Calculated properties

[r2SCAN+rVV10] fluorine-passivated Si0.5Ge0.5(100)-2×1 surface with a single F bonded to every dimer atom, etch step (*GeF)(*Si)2SiF + H(g) → (*Si)2SiHF + *GeF• (H• breaking the Si-Ge dimer bond, from the Si side), at a site with one Si that starts bonded to F at 1.60, Si at 2.35, Si at 2.36 and Ge at 2.47 Å, whose 2.47 Å bond breaks, 1.22 nm² cell (remark: one random arrangement of the alloy): d(Si–H) of the new bond in the product = 1.49 Å